Li5Sc4ZrIr4AlSn5 in I-4, tetragonal was studied in r2SCANh, where its calculated electronic band gap equals 1.0 eV.
Sr3Au2Al2O5 in I213 was studied in r²SCAN, where its calculated electronic band gap equals 1.9 eV.